Relaxed structures from a DFT study of Hf on Al's site next to a vacancy of O in LaAlO3 (R-3c)

They can include metastable forms and reference structures, such as a clean host or a free molecule. Learned potentials proposed many of the starting structures, and made any amorphous part.

A periodic cell (Al31HfLa32O95, charge +1), relaxed in HSE06:
159
Lattice="0 0 -13.0697 0 -12.3752 4.3566 -10.7172 6.1876 4.3566" pbc="T T T"
O -0.194 -4.657 -9.793
La -2.675 -4.638 -9.793
O -1.272 -2.187 -9.803
La -5.354 0.01 -9.791
O -2.837 0 -9.809
La -0.106 -0.032 -9.835
Al -5.356 -3.087 -8.702
Al -0.002 -3.108 -8.724
O -1.439 -8.678 -7.656
O -9.471 5.215 -7.674
La -5.351 -6.19 -7.618
O -2.488 -6.196 -7.608
La -0.008 -6.18 -7.63
O -4.095 -4.029 -7.642
O -6.777 -3.717 -7.604
O -1.417 -3.716 -7.617
O -5.154 -1.56 -7.591
La -8.041 -1.538 -7.614
La -2.674 -1.544 -7.612
O -6.779 0.6 -7.638
O -1.405 0.641 -7.642
O -9.464 0.927 -7.617
O -4.096 0.914 -7.629
O -7.832 3.075 -7.622
La -5.352 3.081 -7.629
Al -0.043 -9.257 -6.557
Al -8.054 4.596 -6.557
Al -8.038 -4.64 -6.53
Al -2.679 -4.636 -6.534
Al -5.351 -0.002 -6.532
O -1.287 -10.185 -5.462
La -2.697 -7.729 -5.457
O -0.224 -7.693 -5.48
O -3.94 -5.564 -5.457
O -2.869 -3.073 -5.464
O -1.245 -0.91 -5.458
La -8.034 1.53 -5.457
O -5.536 1.558 -5.469
O -9.307 3.661 -5.479
O -3.949 -9.904 -5.439
O -5.54 -7.73 -5.443
O -6.626 -5.259 -5.428
O -1.266 -5.227 -5.419
O -8.22 -3.096 -5.443
La -5.352 -3.088 -5.449
La -0.006 -3.09 -5.441
O -6.61 -0.919 -5.436
O -9.287 -0.618 -5.444
O -3.925 -0.596 -5.428
Al -2.687 -10.821 -4.365
Al -5.359 -6.185 -4.356
Al -0.013 -6.179 -4.358
Al -8.043 -1.549 -4.354
Al -2.675 -1.54 -4.361
Al -5.35 3.084 -4.355
La -8.043 -4.644 -3.359
O -2.524 -9.281 -3.26
O -4.109 -7.11 -3.265
O -1.428 -6.817 -3.264
O -10.533 -4.657 -3.255
O -5.157 -4.637 -3.283
La -2.673 -4.635 -3.277
O -6.794 -2.486 -3.268
O -1.424 -2.487 -3.293
O -9.479 -2.166 -3.276
O -4.103 -2.156 -3.27
La -5.354 0.005 -3.276
O -2.479 -0.013 -3.256
La 0 -0.006 -3.271
O -4.086 2.138 -3.302
O -9.448 2.179 -3.274
O -6.763 2.431 -3.261
O -10.54 4.646 -3.288
La -0.079 -9.23 -3.234
O -6.789 -6.8 -3.249
O -7.87 -0.015 -3.248
La -8.058 4.538 -3.238
Al -2.682 -7.731 -2.179
Al -5.334 -3.087 -2.197
Al -0.002 -3.091 -2.183
Al -8.039 1.542 -2.176
Al -2.677 1.542 -2.185
La -2.672 -10.828 -1.086
O -0.149 -10.814 -1.112
O -3.94 -8.64 -1.091
O -1.26 -8.359 -1.087
O -6.619 -8.349 -1.064
O -8.313 -6.28 -1.131
La -5.288 -6.246 -1.115
O -2.846 -6.183 -1.097
La -0.008 -6.176 -1.083
O -6.543 -4.041 -1.129
O -1.25 -4.008 -1.083
O -3.914 -3.701 -1.093
O -9.384 -3.634 -1.085
O -5.55 -1.552 -1.083
La -8.038 -1.456 -1.112
La -2.675 -1.542 -1.104
O -0.196 -1.527 -1.129
O -9.306 0.639 -1.094
O -3.944 0.622 -1.101
O -6.634 0.907 -1.074
O -8.206 3.096 -1.1
La -5.356 3.078 -1.081
Hf -8.08 -4.668 0.036
Al -2.681 -4.639 -0.002
Al -5.364 0 0.003
Al -0.005 -0.006 -0.01
Al -8.026 4.634 0.006
O -1.414 -9.914 1.083
O -5.147 -7.775 1.123
La -2.668 -7.742 1.1
O -1.429 -5.565 1.084
O -4.121 -5.271 1.078
La -5.28 -3.06 1.124
O -2.529 -3.101 1.098
La -0.011 -3.108 1.079
O -9.464 -0.933 1.067
O -4.101 -0.919 1.084
O -6.781 -0.609 1.109
O -1.432 -0.638 1.08
O -10.536 1.539 1.107
O -5.177 1.55 1.084
La -2.693 1.548 1.075
La -8.042 1.554 1.103
O -6.797 3.702 1.104
O -9.465 4.015 1.077
O -6.764 -5.684 1.155
O -7.831 -3.046 1.191
Al -10.697 -6.176 2.159
Al -5.334 -6.219 2.212
Al -0.004 -6.189 2.182
Al -2.685 -1.55 2.175
Al -8.038 -1.508 2.214
Al -5.365 3.092 2.181
O -2.872 -9.274 3.245
O -1.261 -11.435 3.282
La -0.01 -9.278 3.263
O -6.576 -7.137 3.316
O -1.255 -7.118 3.265
O -9.274 -6.807 3.254
O -3.915 -6.787 3.286
O -5.545 -4.626 3.26
O -3.945 -2.46 3.26
O -9.296 -2.443 3.288
O -6.611 -2.123 3.323
O -8.239 0.028 3.261
O -6.613 2.163 3.266
O -9.295 2.495 3.282
La -8.039 4.633 3.264
La -8.045 -4.636 3.367
Al -2.68 -7.733 4.354
Al -10.712 -3.084 4.36
Al -8.038 1.549 4.357
O -4.11 -8.355 5.446
O -9.455 -4.02 5.441
O -7.866 -6.188 5.453
O -10.549 -1.548 5.456
O -9.293 -5.557 7.624

A periodic cell (Al31HfLa32O95, net moment 1 μB), relaxed in HSE06:
159
Lattice="0 0 -13.0697 0 -12.3752 4.3566 -10.7172 6.1876 4.3566" pbc="T T T"
O -0.198 -4.652 -9.806
La -2.683 -4.632 -9.794
O -1.275 -2.189 -9.799
La -5.346 0.014 -9.793
O -2.836 0.004 -9.816
La -0.059 -0.047 -9.834
Al -5.35 -3.081 -8.697
Al -0.009 -3.117 -8.725
Al -8.038 1.548 -8.712
O -1.426 -8.683 -7.669
O -9.469 5.194 -7.698
O -4.1 -8.348 -7.621
La -5.354 -6.186 -7.62
O -2.479 -6.204 -7.6
La -0.001 -6.188 -7.622
O -4.088 -4.036 -7.647
O -6.762 -3.709 -7.582
O -1.419 -3.736 -7.623
O -5.14 -1.563 -7.578
La -8.034 -1.538 -7.611
La -2.659 -1.539 -7.613
O -6.773 0.594 -7.646
O -1.409 0.637 -7.641
O -9.462 0.926 -7.61
O -4.09 0.908 -7.625
O -7.831 3.059 -7.61
La -5.348 3.086 -7.626
Al -8.046 4.597 -6.569
Al -0.045 -9.26 -6.545
Al -8.035 -4.635 -6.519
Al -2.678 -4.637 -6.534
Al -5.348 -0.002 -6.531
O -1.304 -10.175 -5.469
O -5.533 -7.724 -5.467
La -2.696 -7.732 -5.452
O -0.235 -7.678 -5.488
O -3.939 -5.556 -5.454
O -2.872 -3.065 -5.472
O -1.246 -0.902 -5.456
La -8.033 1.529 -5.454
O -5.54 1.56 -5.476
O -9.312 3.683 -5.472
O -3.957 -9.901 -5.425
O -6.625 -5.255 -5.42
O -1.27 -5.217 -5.408
La -10.716 -3.093 -5.443
O -8.223 -3.087 -5.443
La -5.355 -3.089 -5.443
La -0.009 -3.079 -5.446
O -6.615 -0.915 -5.439
O -9.295 -0.616 -5.429
O -3.93 -0.59 -5.412
Al -2.68 -10.822 -4.364
Al -5.356 -6.191 -4.362
Al -0.011 -6.174 -4.357
Al -2.674 -1.539 -4.359
Al -5.352 3.085 -4.356
Al -8.041 -1.553 -4.344
O -4.104 -7.117 -3.279
O -6.772 -6.842 -3.289
O -1.426 -6.812 -3.255
La -8.027 -4.657 -3.296
O -5.162 -4.65 -3.271
La -2.679 -4.637 -3.273
O -6.782 -2.486 -3.274
O -1.424 -2.494 -3.302
O -9.468 -2.177 -3.259
O -4.102 -2.163 -3.261
La -5.357 0.003 -3.268
O -4.082 2.136 -3.307
O -9.443 2.165 -3.291
O -6.759 2.42 -3.265
La -8.077 4.539 -3.256
O -10.564 4.604 -3.263
O -2.53 -9.286 -3.246
La -0.071 -9.24 -3.214
O -10.524 -4.67 -3.238
O -7.861 -0.02 -3.245
O -2.47 -0.014 -3.247
Al -2.693 -7.726 -2.174
Al -5.35 -3.094 -2.18
Al -0.004 -3.087 -2.186
Al -8.037 1.535 -2.176
O -8.256 -6.246 -1.224
La -2.67 -10.831 -1.088
O -0.169 -10.812 -1.097
O -3.945 -8.64 -1.089
O -6.624 -8.352 -1.062
O -1.268 -8.347 -1.071
La -5.345 -6.213 -1.107
O -2.867 -6.174 -1.104
La -0.009 -6.175 -1.086
O -6.568 -4.042 -1.125
O -1.257 -4.005 -1.084
O -3.922 -3.695 -1.084
La -8.03 -1.493 -1.077
O -5.554 -1.538 -1.076
La -2.677 -1.54 -1.101
O -0.202 -1.52 -1.147
O -9.308 0.644 -1.098
O -3.943 0.623 -1.107
O -6.63 0.921 -1.067
O -8.209 3.103 -1.114
La -5.357 3.082 -1.082
O -9.416 -3.625 -1.044
Al -2.689 -4.643 -0.002
Al -5.356 0.017 0.01
Al -0.002 -0.008 -0.014
Hf -8.181 -4.689 0.135
O -1.41 -9.906 1.096
O -5.155 -7.778 1.13
La -2.679 -7.74 1.095
O -1.43 -5.576 1.073
O -4.128 -5.28 1.076
La -5.301 -3.066 1.101
O -2.522 -3.112 1.106
La -0.015 -3.11 1.076
O -7.703 -2.926 1.106
O -9.454 -0.916 1.061
O -4.092 -0.916 1.078
O -1.433 -0.653 1.061
O -10.536 1.54 1.114
La -2.678 1.543 1.082
La -8.047 1.563 1.099
O -5.143 1.571 1.077
O -6.795 3.699 1.095
O -9.463 4.011 1.072
O -6.784 -5.687 1.179
O -6.756 -0.528 1.152
Al -10.671 -6.161 2.135
Al -2.675 -10.829 2.175
Al -5.342 -6.217 2.216
Al -0.005 -6.191 2.181
Al -2.683 -1.55 2.173
Al -8.022 -1.491 2.207
O -2.88 -9.27 3.243
O -1.261 -11.423 3.293
O -6.568 -7.134 3.33
O -1.256 -7.119 3.259
O -9.276 -6.805 3.26
O -3.914 -6.781 3.289
O -5.539 -4.619 3.264
O -3.944 -2.45 3.265
O -9.299 -2.448 3.257
O -6.617 -2.109 3.348
O -8.256 0.031 3.269
O -6.617 2.167 3.259
O -9.301 2.503 3.291
La -8.042 -4.613 3.357
Al -8.026 -7.735 4.357
Al -2.677 -7.734 4.353
Al -10.712 -3.081 4.362
La -10.711 -6.188 5.428
O -9.447 -4.012 5.437
O -7.866 -6.19 5.465
O -10.532 -1.548 5.454
Al -5.359 -9.279 6.532
La -8.035 -7.734 7.617
O -9.297 -5.551 7.623

A periodic cell (Al31HfLa32O95, charge -1, net moment 2 μB), relaxed in HSE06:
159
Lattice="0 0 -13.0697 0 -12.3752 4.3566 -10.7172 6.1876 4.3566" pbc="T T T"
La -2.684 -4.629 -9.797
O -0.208 -4.648 -9.812
O -1.301 -2.193 -9.776
La -5.349 0.005 -9.796
O -2.848 0.014 -9.834
La -0.074 -0.045 -9.825
Al -5.349 -3.083 -8.698
Al -0.004 -3.113 -8.724
Al -8.035 1.548 -8.711
O -1.427 -8.693 -7.683
O -4.068 -4.042 -7.671
O -6.764 0.585 -7.667
O -9.456 5.191 -7.723
O -4.089 -8.358 -7.606
La -5.352 -6.184 -7.619
O -2.468 -6.211 -7.587
O -6.736 -3.719 -7.56
O -1.399 -3.745 -7.606
O -5.128 -1.569 -7.572
La -8.035 -1.546 -7.614
La -2.649 -1.539 -7.607
O -1.427 0.627 -7.646
O -9.444 0.924 -7.603
O -4.091 0.905 -7.625
O -7.813 3.06 -7.601
Al -0.038 -9.251 -6.559
Al -8.053 4.601 -6.56
Al -8.034 -4.637 -6.514
Al -2.676 -4.635 -6.533
Al -5.349 -0.001 -6.535
O -1.296 -10.166 -5.467
O -5.549 -7.72 -5.467
O -0.25 -7.661 -5.507
O -3.958 -5.549 -5.469
O -8.23 -3.077 -5.459
O -2.889 -3.06 -5.48
La -0.002 -3.06 -5.454
O -6.624 -0.907 -5.451
O -1.269 -0.896 -5.47
La -8.031 1.541 -5.451
O -5.552 1.569 -5.491
O -9.335 3.681 -5.499
O -3.962 -9.893 -5.413
La -2.699 -7.726 -5.45
O -6.641 -5.255 -5.395
O -1.285 -5.204 -5.386
La -5.364 -3.091 -5.44
O -9.294 -0.596 -5.431
O -3.947 -0.582 -5.393
Al -2.684 -10.821 -4.364
Al -5.363 -6.187 -4.353
Al -0.011 -6.167 -4.362
Al -8.046 -1.545 -4.356
Al -2.674 -1.539 -4.361
Al -5.345 3.081 -4.353
La -5.34 -9.281 -3.262
La -0.06 -9.249 -3.261
O -4.09 -7.118 -3.304
O -6.761 -6.839 -3.256
O -5.154 -4.649 -3.265
La -2.68 -4.636 -3.27
O -6.776 -2.482 -3.299
O -1.404 -2.499 -3.326
O -9.492 -2.156 -3.307
La -10.714 0.011 -3.268
La -5.358 0.003 -3.269
O -4.058 2.12 -3.334
O -9.421 2.165 -3.313
O -10.563 4.594 -3.254
O -2.531 -9.288 -3.244
O -1.424 -6.798 -3.248
O -10.529 -4.671 -3.244
La -8.038 -4.64 -3.247
O -4.088 -2.175 -3.248
O -7.855 -0.025 -3.24
O -2.461 -0.027 -3.235
O -6.721 2.39 -3.245
La -8.05 4.578 -3.236
Al -2.695 -7.723 -2.175
Al -5.36 -3.097 -2.177
Al -0.001 -3.09 -2.184
Al -8.032 1.534 -2.176
Al -2.673 1.543 -2.186
O -8.298 -6.245 -1.219
O -0.216 -1.518 -1.152
La -2.654 -10.836 -1.099
O -0.174 -10.814 -1.095
O -3.958 -8.637 -1.102
O -1.284 -8.345 -1.055
La -5.373 -6.183 -1.079
O -2.878 -6.172 -1.107
La -0.007 -6.185 -1.095
O -6.594 -4.023 -1.136
O -1.273 -4.001 -1.106
O -3.942 -3.702 -1.054
O -9.35 -3.555 -1.133
La -8.031 -1.521 -1.08
O -5.556 -1.532 -1.093
La -2.684 -1.544 -1.097
O -3.955 0.632 -1.114
O -9.321 0.653 -1.112
O -8.21 3.102 -1.113
La -5.359 3.08 -1.083
O -6.643 -8.347 -1.027
O -6.64 0.924 -1.04
Al -2.677 -4.647 0
Al -5.358 0.005 0.011
Al -0.005 -0.007 -0.019
Al -8.026 4.632 0.01
Hf -8.276 -4.733 0.193
O -1.39 -5.579 1.043
O -9.443 -0.915 1.04
O -1.394 -9.916 1.104
La -2.668 -7.74 1.088
O -6.65 -5.67 1.074
O -4.051 -5.297 1.122
La -5.335 -3.107 1.088
O -2.499 -3.118 1.108
La -0.01 -3.11 1.077
O -7.734 -2.968 1.148
O -4.088 -0.937 1.055
O -1.432 -0.659 1.061
O -10.518 1.535 1.123
La -2.675 1.54 1.079
La -8.044 1.552 1.094
O -5.137 1.552 1.093
O -6.768 3.694 1.068
O -9.435 3.993 1.107
La -10.709 6.182 1.059
O -5.122 -7.804 1.155
O -6.748 -0.563 1.155
Al -10.628 -6.137 2.102
Al -5.326 -6.216 2.21
Al -2.692 -1.557 2.168
Al -8.031 -1.503 2.21
Al -5.358 3.094 2.178
O -2.891 -9.263 3.231
O -1.268 -7.11 3.248
O -3.962 -2.447 3.249
O -6.628 2.172 3.248
O -1.278 -11.419 3.308
O -6.605 -7.114 3.294
O -9.319 -6.835 3.326
O -3.937 -6.782 3.328
La -8.048 -4.636 3.341
O -5.545 -4.616 3.257
O -9.313 -2.429 3.261
O -8.259 0.038 3.254
O -9.314 2.506 3.318
O -6.631 -2.108 3.371
Al -2.678 -7.735 4.356
Al -10.708 -3.085 4.354
O -9.429 -4.019 5.418
O -7.847 -6.201 5.479
O -10.525 -1.558 5.465
Al -10.715 -0.001 6.534
La -8.041 -7.727 7.623
O -9.316 -5.546 7.605
La -10.715 -3.096 7.623

A periodic cell (Al31HfLa32O95, charge +1), relaxed in DD-r2SCAN (22.6% exact exchange):
159
Lattice="0 0 -13.0462 0 -12.3347 4.3487 -10.6821 6.1673 4.3487" pbc="T T T"
La -2.664 -4.627 -9.775
O -0.155 -4.64 -9.778
O -1.28 -2.206 -9.784
La -5.337 0.009 -9.774
O -2.795 0 -9.792
La -0.096 -0.036 -9.817
Al -5.336 -3.079 -8.686
Al 0 -3.097 -8.707
Al -8.01 1.542 -8.697
O -9.422 5.232 -7.654
O -1.415 -8.616 -7.639
La -5.332 -6.171 -7.602
O -2.516 -6.175 -7.595
La -0.007 -6.163 -7.616
O -4.062 -3.984 -7.624
O -6.736 -3.738 -7.591
O -1.393 -3.735 -7.604
O -5.175 -1.555 -7.58
La -8.012 -1.534 -7.599
La -2.667 -1.542 -7.6
O -6.738 0.63 -7.621
O -1.38 0.666 -7.627
O -9.414 0.89 -7.605
O -4.061 0.879 -7.613
O -7.845 3.063 -7.608
La -5.335 3.07 -7.614
Al -0.042 -9.229 -6.546
Al -8.01 -4.626 -6.518
Al -2.668 -4.622 -6.522
Al -5.333 -0.003 -6.52
Al -8.024 4.578 -6.546
O -1.299 -10.123 -5.452
O -0.181 -7.672 -5.466
O -2.82 -3.066 -5.452
O -5.479 1.549 -5.456
O -9.291 3.682 -5.464
O -3.951 -9.903 -5.427
O -5.484 -7.705 -5.435
La -2.685 -7.704 -5.445
O -9.279 -5.509 -5.435
O -3.942 -5.515 -5.443
O -6.619 -5.273 -5.419
O -1.275 -5.245 -5.413
O -8.155 -3.086 -5.434
La -5.332 -3.08 -5.438
La -0.005 -3.083 -5.431
O -6.605 -0.887 -5.426
O -1.257 -0.879 -5.446
O -9.273 -0.647 -5.433
O -3.929 -0.631 -5.42
La -8.007 1.524 -5.444
La -2.665 1.538 -5.432
Al -2.675 -10.787 -4.356
Al -2.665 -1.538 -4.352
Al -5.34 -6.167 -4.347
Al -0.01 -6.16 -4.349
Al -8.014 -1.545 -4.346
Al -5.331 3.072 -4.346
O -2.546 -9.252 -3.253
O -4.076 -7.06 -3.259
O -1.406 -6.824 -3.258
O -10.537 -4.642 -3.252
La -8.016 -4.63 -3.348
O -5.178 -4.626 -3.272
La -2.664 -4.62 -3.269
O -6.751 -2.447 -3.263
O -1.401 -2.448 -3.284
O -9.428 -2.192 -3.27
O -4.07 -2.185 -3.265
La -5.333 0.002 -3.268
O -2.509 -0.014 -3.251
La -0.001 -0.006 -3.263
O -9.401 2.198 -3.267
O -4.056 2.162 -3.29
O -6.726 2.394 -3.256
O -10.534 4.632 -3.279
La -0.076 -9.204 -3.228
O -6.747 -6.813 -3.247
O -7.878 -0.015 -3.243
La -8.024 4.524 -3.231
Al -2.672 -7.708 -2.174
Al -5.315 -3.077 -2.192
Al 0 -3.082 -2.179
Al -8.01 1.535 -2.172
Al -2.667 1.535 -2.18
O -0.111 -10.781 -1.109
O -3.941 -8.584 -1.087
O -6.61 -8.358 -1.066
O -1.272 -8.362 -1.084
O -8.238 -6.262 -1.131
La -5.272 -6.223 -1.111
O -2.805 -6.164 -1.094
La -0.004 -6.157 -1.08
O -6.539 -3.989 -1.125
O -1.263 -3.967 -1.081
O -9.369 -3.662 -1.093
O -3.918 -3.722 -1.089
La -8.012 -1.456 -1.109
O -5.492 -1.544 -1.084
La -2.664 -1.54 -1.099
O -0.156 -1.526 -1.122
O -9.288 0.663 -1.09
O -3.945 0.65 -1.095
O -6.625 0.876 -1.073
O -8.143 3.083 -1.096
La -5.334 3.068 -1.078
Hf -8.056 -4.655 0.039
Al -2.67 -4.626 -0.001
Al -5.344 -0.001 0.003
Al -0.004 -0.008 -0.009
Al -7.999 4.618 0.007
O -1.392 -9.915 1.08
O -5.168 -7.749 1.12
La -2.659 -7.718 1.097
O -1.405 -5.519 1.082
O -4.086 -5.285 1.079
La -5.265 -3.051 1.122
O -2.551 -3.092 1.098
La -0.007 -3.098 1.078
O -9.416 -0.896 1.071
O -4.071 -0.892 1.083
O -1.41 -0.668 1.077
O -6.74 -0.642 1.104
O -10.537 1.535 1.102
La -8.013 1.548 1.099
O -5.194 1.541 1.086
La -2.682 1.543 1.075
O -6.754 3.719 1.101
O -9.415 3.97 1.075
O -6.72 -5.629 1.157
O -7.85 -3.033 1.188
Al -10.666 -6.161 2.162
Al -5.314 -6.199 2.21
Al -0.003 -6.17 2.178
Al -8.012 -1.504 2.212
Al -2.674 -1.546 2.172
Al -5.345 3.081 2.177
O -2.822 -9.246 3.242
O -9.26 -6.814 3.248
O -1.271 -11.432 3.272
La -0.009 -9.249 3.257
O -6.574 -7.083 3.308
O -1.266 -7.062 3.262
O -3.919 -6.801 3.28
O -5.485 -4.614 3.258
O -9.283 -2.403 3.285
O -3.945 -2.423 3.257
O -6.604 -2.153 3.312
O -8.169 0.026 3.257
O -6.608 2.188 3.262
O -9.281 2.453 3.275
La -8.011 4.616 3.258
La -8.015 -4.623 3.36
Al -2.67 -7.709 4.347
Al -10.677 -3.076 4.353
O -4.077 -8.362 5.436
O -7.874 -6.169 5.445
O -9.406 -3.977 5.433
O -10.549 -1.546 5.45

A periodic cell (Al31HfLa32O95, net moment 1 μB), relaxed in DD-r2SCAN (22.6% exact exchange):
159
Lattice="0 0 -13.0462 0 -12.3347 4.3487 -10.6821 6.1673 4.3487" pbc="T T T"
La 0.001 -9.253 -9.783
La -2.672 -4.622 -9.778
O -0.156 -4.63 -9.799
O -3.946 -2.411 -9.783
O -1.285 -2.206 -9.778
La -0.05 -0.052 -9.814
La -5.329 0.012 -9.776
O -2.794 0.006 -9.805
Al -5.332 -3.074 -8.682
Al -0.008 -3.106 -8.707
O -1.4 -8.625 -7.657
O -9.42 5.203 -7.685
O -4.066 -8.363 -7.612
La -5.335 -6.168 -7.606
O -2.511 -6.19 -7.58
La -0.003 -6.17 -7.608
O -4.057 -3.996 -7.634
O -1.396 -3.763 -7.615
O -6.722 -3.734 -7.573
O -5.161 -1.563 -7.56
La -8.008 -1.535 -7.595
La -2.653 -1.538 -7.602
O -6.73 0.619 -7.635
O -1.378 0.66 -7.634
O -9.413 0.881 -7.601
O -4.052 0.866 -7.61
O -7.849 3.039 -7.587
La -5.333 3.074 -7.613
Al -8.016 4.579 -6.561
Al -0.045 -9.234 -6.534
Al -8.009 -4.623 -6.508
Al -2.669 -4.624 -6.523
Al -5.329 -0.005 -6.519
O -1.322 -10.108 -5.459
O -5.473 -7.695 -5.47
O -0.193 -7.657 -5.478
O -2.823 -3.055 -5.468
O -5.483 1.555 -5.47
O -9.296 3.717 -5.451
O -3.962 -9.899 -5.41
La -2.685 -7.709 -5.441
O -9.284 -5.501 -5.435
O -3.943 -5.501 -5.438
O -6.62 -5.268 -5.41
O -1.281 -5.233 -5.4
O -8.16 -3.074 -5.44
La -5.336 -3.081 -5.433
La -0.008 -3.075 -5.436
O -6.613 -0.878 -5.428
O -1.262 -0.866 -5.442
O -9.284 -0.643 -5.413
O -3.937 -0.622 -5.399
La -8.006 1.523 -5.442
La -2.663 1.535 -5.433
Al -2.669 -10.789 -4.356
Al -5.338 -6.175 -4.356
Al -2.666 -1.537 -4.351
Al -0.01 -6.156 -4.349
Al -8.014 -1.55 -4.337
Al -5.334 3.071 -4.348
O -4.071 -7.071 -3.277
O -6.729 -6.872 -3.299
O -1.406 -6.821 -3.252
La -8.001 -4.644 -3.291
O -5.187 -4.647 -3.254
La -2.673 -4.623 -3.265
O -6.739 -2.452 -3.274
O -1.401 -2.459 -3.297
O -9.415 -2.211 -3.252
O -4.07 -2.199 -3.259
La -5.339 -0.001 -3.261
O -9.396 2.179 -3.287
O -4.052 2.155 -3.301
O -6.72 2.374 -3.264
O -2.55 -9.262 -3.235
La -0.07 -9.209 -3.209
O -10.53 -4.66 -3.231
O -7.871 -0.027 -3.233
O -2.502 -0.021 -3.236
La -8.044 4.524 -3.249
O -10.566 4.584 -3.245
Al -2.684 -7.702 -2.169
Al -5.333 -3.085 -2.176
Al -0.004 -3.079 -2.182
Al -8.01 1.526 -2.172
Al -2.666 1.539 -2.177
O -8.164 -6.215 -1.248
O -0.137 -10.778 -1.095
O -3.948 -8.581 -1.084
O -6.616 -8.36 -1.062
O -1.281 -8.346 -1.065
La -5.333 -6.192 -1.105
O -2.825 -6.153 -1.106
La -0.007 -6.156 -1.083
O -6.568 -3.983 -1.115
O -1.271 -3.96 -1.081
O -3.929 -3.713 -1.077
La -8.004 -1.499 -1.076
O -5.5 -1.528 -1.083
La -2.668 -1.539 -1.096
O -0.165 -1.516 -1.147
O -9.292 0.671 -1.092
O -3.946 0.655 -1.099
O -6.624 0.892 -1.062
O -8.149 3.092 -1.115
La -5.338 3.071 -1.08
O -9.408 -3.657 -1.046
Al -2.681 -4.63 -0.002
Al -5.338 0.014 0.01
Al -0.002 -0.011 -0.014
Hf -8.159 -4.688 0.135
O -1.389 -9.911 1.091
O -5.175 -7.759 1.132
La -2.671 -7.717 1.091
O -1.407 -5.534 1.068
O -4.095 -5.298 1.075
La -5.293 -3.059 1.1
O -2.544 -3.108 1.11
La -0.012 -3.101 1.074
O -7.722 -2.93 1.12
O -9.407 -0.886 1.061
O -4.063 -0.894 1.073
O -1.411 -0.688 1.056
O -6.718 -0.568 1.142
O -10.536 1.531 1.114
La -2.669 1.537 1.081
La -8.018 1.553 1.094
O -5.163 1.556 1.085
O -6.753 3.71 1.088
O -9.414 3.964 1.068
La -10.678 6.166 1.073
O -6.738 -5.641 1.173
Al -10.644 -6.149 2.141
Al -5.323 -6.199 2.213
Al -0.005 -6.173 2.178
Al -7.997 -1.488 2.205
Al -2.674 -1.548 2.169
Al -5.34 3.084 2.172
O -2.832 -9.238 3.233
O -1.273 -11.417 3.286
O -6.567 -7.08 3.322
O -1.27 -7.057 3.258
O -9.264 -6.809 3.256
O -3.92 -6.791 3.286
La -8.017 -4.599 3.347
O -5.486 -4.603 3.254
O -9.287 -2.408 3.258
O -6.61 -2.132 3.342
O -8.189 0.032 3.259
O -6.614 2.197 3.259
O -9.289 2.464 3.286
La -8.008 4.622 3.252
Al -8 -7.712 4.349
Al -2.668 -7.711 4.346
Al -10.679 -3.074 4.356
Al -8.012 1.54 4.35
O -9.399 -3.974 5.426
O -7.874 -6.175 5.458
O -10.534 -1.551 5.453
